theta-aluminium oxide, complex formed by Ga replacing Al and Mg replacing Al, charge +1, spin 1, on the Al site with 4 O at a mean 1.77 Å and the Al site with 6 O at a mean 1.93 Å, about C1 symmetry, nucleus: Al with 4 O at 1.73 to 1.83 Å, 3.56 Å from the atom with the most spin; PBEsol on HSE06 geometries (remark: the isotropic part lacks core polarization); isotropic ²⁷Al HFCC: -7.51 MHz; axial part b of the aluminum-27 hyperfine interaction (A∥ = A_iso + 2b): 0.30 MHz
w-aluminum nitride, Sr replacing Al, charge 0, spin 1/2, about Cs symmetry, nucleus: Al with 4 N at 1.87 to 1.90 Å, 3.19 Å from the atom with the most spin; r2SCAN on HSE06 geometries (remark: the isotropic part lacks core polarization); isotropic ²⁷Al HFCC: 1.00 MHz; axial part b of the aluminum-27 hyperfine interaction (A∥ = A_iso + 2b): 0.70 MHz